{"compound": "amorphous oxide with a metal composition of In:Ga:Zn = 2:3:1", "system": "hydroxyl's O at an O vacancy holding two H (charge +2)", "method": "HSE06 ΔSCF on r2SCAN geometries", "remark": "a learned potential made the glass; without the cell's charged background, about 0.2 eV higher per unit of positive charge; some sites include a lasting rearrangement of the glass", "mean O 1s binding energy of 8 sites minus that of all O atoms in the defect-free film [eV]": 1.56, "shift in O 1s core-electron binding energy (ΔCEBE) from the O average of the film without defects, minimum of 8 sites [eV]": 1.33, "O 1s BE shift vs. the defect-free film's O mean (highest of 8 sites) [eV]": 2.42}
{"compound": "reaction (Cp)* → CHCHCHCHCH* on Si-terminated Mo5Si3(110)", "method": "optB88-vdW//rev-vdW-DF2", "remark": "the same calculation in rev-vdW-DF2 missed its lab check", "E_a from the adsorbed reactant [eV]": 0.67}
{"compound": "V-doped ZnO (P63mc, 1.39% of Zn sites substituted, 5.9×10²⁰ cm⁻³)", "system": "periodic array of neutral dopants, at the undoped r2SCAN lattice, no spin-orbit coupling", "method": "LAK on r2SCAN geometries", "remark": "not checked against measurements", "calculated mean energy of the majority-spin in-gap impurity band above the valence band maximum [eV]": 1.20, "calculated E_min − E_VBM for the majority-spin impurity band in the gap [eV]": 1.19, "calculated highest energy of the dopant-induced gap band in the majority spin channel with respect to the VBM [eV]": 1.20, "electron occupancy of the in-gap impurity band in the majority-spin channel [%]": 100, "projection of the spin-up (majority) in-gap impurity band onto the V atom [%]": 80, "weight of the majority-spin in-gap impurity band on the neighbors of V [%]": 13}
{"compound": "hydroxylated α-Al2O3(0001), with 15.3 bridging OH per nm²", "system": "reaction O-H* + O-Al(iBu)2* → (O)2Al(iBu)* + isobutane (later ligand exchange; following O-H* + Al(iBu)3 → O-Al(iBu)2* + isobutane; the grafted Al is bonded to one O and one OH of the surface), 1.37 nm² cell", "method": "rev-vdW-DF2//r2SCAN+rVV10", "remark": "r2SCAN+rVV10 missed its lab check on barriers", "activation energy E_a [eV]": 0.73, "ΔE‡_rev (adsorbed products → TS) [eV]": 0.87}
{"compound": "zinc blende gallium(III) arsenide", "space_group": "F-43m", "system": "bromine interstitial migration, path: the lowest for long-range travel, charge +1", "method": "HSE06", "remark": "the same calculation in r2SCAN missed its lab check", "ΔP_min, lowest principal value of the transition-state elastic dipole tensor less the orientational average of the ground-state one (P > 0 for expansion) [eV]": -0.4, "middle eigenvalue of ΔP = P_saddle − ⟨P_ground state⟩, with ⟨ ⟩ the average over orientations (positive for lattice expansion) [eV]": 0.0, "maximum eigenvalue of the elastic dipole difference P_saddle − ⟨P_gs⟩, with ⟨ ⟩ the average over orientations (positive = expansive) [eV]": 7.1}
{"compound": "amorphous In-Zn oxide (In:Zn = 1:1)", "system": "O atom (bonded to 2 In and 2 Zn; 3.68 Å from the defect) at an O vacancy (charge +2; the missing O was bonded to 1 In and 3 Zn; nearest metals In at 1.9 Å, Zn at 2.2 Å, Zn at 2.6 Å, Zn at 3.0 Å and Zn at 3.3 Å)", "method": "r²SCAN", "remark": "such values missed their lab check; a learned potential made the glass; includes a lasting rearrangement of the glass", "C_Q(¹⁷O) [MHz]": -1.51, "asymmetry η_Q of the quadrupole coupling tensor": 0.77}
{"compound": "a-SiO2 surface at a coverage of 4.1 OH/nm²", "system": "band of the Si-O stretch of OH bonded to Si (the higher in wavenumber of 2 such; 2 modes per cell) at the reacting site after the step O-H* + SiMe3(NMe2) → O-SiMe2(NMe2)* + CH4, 1.5 nm² cell", "method": "r2SCAN+rVV10", "remark": "such values missed their lab check in r2SCAN+rVV10; one small patch, and a learned potential made the glass; noisy force constants; the product may have lower forms", "harmonic freq. (intensity-weighted avg.) [cm⁻¹]": 988, "harmonic wavenumber after deuteration (H → D) [cm⁻¹]": 983}
{"compound": "amorphous organosilica (SiCOH) with a quarter of its siloxane linkages replaced by Si-CH2-Si (represented by Si32C16O48H32)", "system": "reaction Si-O + H2S → Si-SH + H-O of one molecule with one Si-O bond, at one 1.62 Å bond picked as typical, with the attacked Si bonded to 3 O and 1 C, and the leaving O to 2 Si at an angle of 133° to the bond", "method": "transition-state theory on r2SCAN+rVV10", "remark": "not checked against measurements; the glass is a bond-switching model; the attacked bond doesn't fully break; no tunnelling or back reaction", "log10 of the attempt frequency in s⁻¹ at 900 °C, including the zero-point energy factor": 11.1}